DFT results

Calculations on O vacancy with 2 added H atoms near the amorphous Al2O3/amorphous SiO2 interface (2.1 Å into the amorphous Al2O3 from interface 1) with DFT-r2SCAN (remark: one site in one model; a metastable level in HSE06; the same calculation in HSE06 missed its lab check) yield a (+2/+1) charge transition level above the a-Al2O3 VBM of 3.66 eV and a (+1/0) charge transition level above the a-Al2O3 VBM of 0.87 eV.